DFT results

When interstitial oxygen beneath the stepped Ir(211) surface (1.4 oxygen atoms per nm², in the most stable of the sites lying up to 2.15 Å under the surface) is calculated with rev-vdW-DF2 (remark: this method missed its lab check on pure metals), the E_abs (O reference: H2O(g) − H2(g), exothermic if < 0) is 3.65 eV and the energy relative to the adsorbed state O* is 3.88 eV.
When a cluster of 3 nickel atoms on adsorbate-free CoSi2(111) whose surface is a Si-Co-Si trilayer (putative global minimum, unreacted with the surface) is calculated with RPBE (remark: the same calculation in r2SCAN+rVV10 missed its lab check; the flat form isn't level), the E_b = [n E_adatom/slab − E_cluster/slab − (n − 1) E_slab]/n is -0.52 eV, the single-atom removal energy, referenced to an isolated adatom on the surface is -0.06 eV, the energy per metal atom referenced to the bulk phase of the metal is -0.36 eV and the average binding energy per atom of the supported cluster, free-atom reference (positive = bound) is 4.50 eV.